First-principles data

- pyrochlore yttrium digermanate, (110) face: r²SCAN (remark: may be polar) γ_surf 1.67 J/m²
- GaAl4 (space group R-3m), (10-14) face: r²SCAN γ_surf 0.81 J/m²
- CsHgF4 (space group C2/c), (10-1) face: r2SCAN+rVV10 γ_surf 0.28 J/m²
- KAg2SbS4 (space group I-42m), (101) surface: r²SCAN γ_surf 0.23 J/m²
- orthorhombic calcium metastannate, (010) face: r²SCAN γ_surf 1.39 J/m²
- lead hafnium oxide (space group I4/m), (100) face: r²SCAN γ_surf 0.43 J/m²
- KAg3Au2 (space group P6/mmm), (10-10) face: r²SCAN γ_surf 0.72 J/m²
- Cs3Fe2AuAl2H12 (space group P-1), (1-10) surface, no spin: r2SCAN+rVV10 γ_surf 0.27 J/m²
- Zn6GaAlSb4Te5 (space group P2_1), (30-1) face: r2SCAN+rVV10 γ_surf 0.57 J/m²
- SrThAsP (space group R3m), (11-20) face: r2SCAN+rVV10 γ_surf 1.36 J/m²
- PoTe (space group P-3m1), (0001) face: r2SCAN+rVV10 γ_surf 0.18 J/m²
- RbPrCdS3 (space group Cmcm), (010) face: r2SCAN+rVV10 γ_surf 0.32 J/m²
- DyCu2BS4 (space group P3_121), (10-11) face: r²SCAN γ_surf 0.53 J/m²
- Ta3Nb3V2Ir8Ge8 (space group Pm), (001) face: r²SCAN γ_surf 2.32 J/m²
- Pd3Pb2Sb (space group P6_3/mmc), (11-22) face: r²SCAN γ_surf 0.84 J/m²
- Sr3Ca2Ge2N6 (space group C2/c), (112) face: r²SCAN γ_surf 1.06 J/m²